Simulation summary

| crystal | space group | measured | functional | result |
|---|---|---|---|---|
| Ba<sub>3</sub>Pt<sub>2</sub>Sn<sub>4</sub> | C2/m | - | r2SCAN | unscreened intraband plasma energy 3.01 eV; lowest of the three principal unscreened plasma energies 0.96 eV; energy of the lowest plasmon mode 10.77 eV; localised surface plasmon Q factor (−ε<sub>1</sub>/ε<sub>2</sub>) for 633 nm light 0.09; solar absorptivity of the opaque material 53 %; daylight transmission at 10 nm thickness 46 % |
| MgAg<sub>2</sub>Ga<sub>3</sub> | Pmc2<sub>1</sub> | - | r2SCAN | unscreened intraband plasma energy 5.97 eV; lowest of the three principal unscreened plasma energies 5.71 eV; energy of the lowest plasmon mode 12.83 eV; localised surface plasmon Q factor (−ε<sub>1</sub>/ε<sub>2</sub>) for 633 nm light 0.93; solar absorptivity of the opaque material 21 %; daylight transmission at 10 nm thickness 14 % |
| 4H-silver | - | Ag (phase not stated): plasma energy = 9.01 eV (Drude fit to measurements, epsilon infinity taken as 1) | r2SCAN | unscreened intraband plasma energy 9.18 eV; energy of the lowest plasmon mode 3.32 eV; interband absorption onset energy 0.61 eV; spectral width of the transmission window above the plasmon 0.00 eV; localised surface plasmon Q factor (−ε<sub>1</sub>/ε<sub>2</sub>) for 633 nm light 7.9; solar absorptivity of the opaque material 8 % |
| Ti<sub>2</sub>MoNi | P4/mmm | - | r2SCAN | unscreened intraband plasma energy 4.97 eV; lowest of the three principal unscreened plasma energies 4.33 eV; energy of the lowest plasmon mode 15.51 eV; solar absorptivity of the opaque material 37 %; daylight transmission at 10 nm thickness 12 %; spectral extent of optical hyperbolicity 0.00 eV |